Calculations on Th3Ba2Na3F18 in Im-3m with DFT-r2SCAN yield an electronic permittivity by r2SCAN of 2.84.
With DFT-r2SCAN, we obtain for Hf2O in P-3m1 a net magnetic moment of 0.00 μB/atom.
Calculations on Al2LiSbO6 in R3 with DFT-r2SCAN yield a formation energy of -2.55 eV/atom.
Calculations on MgCdIn2I6 in P21/m with r2SCAN+rVV10 yield a density of 5.25 g/cm³, an energy above competing phases of 14 meV/atom and a cohesive energy of 2.49 eV/atom.
Calculations on a (0 0 1) slab of Bi3Au2La5Sb2 in I4/mmm with DFT-r2SCAN (remark: on the LaSb side of (001), next to Au and La) yield an energy of H2's fragments side by side in r2SCAN of 0.60 eV.
Calculations on a (1 1 0) slab of CsCl-type GaRh with the study of adsorption in HSE06 (starting from r2SCAN's structures) yield an adsorption energy of H by HSE06 of -0.31 eV.
Calculations on SnGeTe2 in Pmc21 with r2SCAN+rVV10 yield a formation energy of -0.13 eV/atom.
With DFT-r2SCAN, we obtain for a (0 0 1) slab of PbNi in P4/nmm (remark: on the second side of (001), next to Pb) a barrier to splitting gaseous H2S in r2SCAN of 1.00 eV, a barrier to splitting adsorbed H2S in r2SCAN of 1.11 eV, a transition-state energy for splitting H2S in r2SCAN of 1.00 eV and an energy of H2S's fragments side by side in r2SCAN of 0.39 eV.
Calculations on PtThTe in P4/nmm with DFT-HSE06 yield a calculated band gap of 0.00 eV.
Calculations on the (22-41) surface of Ba2RuGe3 in P-62m with DFT-r2SCAN (remark: perhaps lowered by a distortion) yield a surface energy of 0.42 J/m2.
With r2SCAN+rVV10, we obtain for KHTe2O6F2 in P-1 a bulk modulus of 32 GPa.
With DFT-r2SCAN, we obtain for lead niobate in C2/c a formation energy of -2.62 eV/atom.
With DFT-r2SCAN, we obtain for Ba2Ca2Ni13 in R-3m a mean surface energy of the equilibrium shape of 0.30 J/m², a share of the equilibrium shape on its main form of face of 83 %, a flatness of the equilibrium shape of 9.31, an elongation of the equilibrium shape of 1 and a sphericity of the equilibrium shape of 0.46.
Calculations on MoLaO4 in P21/c with r2SCAN+U yield a density of 6.13 g/cm³ and an energy above competing phases of 22 meV/atom.
With DFT-r2SCAN, we obtain for Ti4Au2C2N in P-3m1 a density of 9.22 g/cm³, an energy above competing phases of 29 meV/atom, a cohesive energy of 6.10 eV/atom and a states at Fermi level of 0.64 per eV per atom.
With r2SCAN+U, we obtain for divanadium pentoxide in Cc a formation energy of -2.28 eV/atom. Experimentally, V2O5 (Pmmn) has a formation enthalpy of -373 kcal/mol (298 K).